When Sc2Y2GaP5 (R-3m) is calculated with r2SCAN, the volume per atom is 20.1 Å³ per atom.

We ran r2SCAN on PbN3I (P21/m, #11) and found that its strong optical absorption onset E_onset at 10 μm⁻¹ is 2.923 eV, its optical reflectance for 589 nm light is 22.46 %, its RI at 589 nm is 2.802, its imaginary part of the refractive index at 589 nm is 0.000, its RI at 193 nm is 1.440 and its imaginary part of the refractive index at 193 nm is 1.614.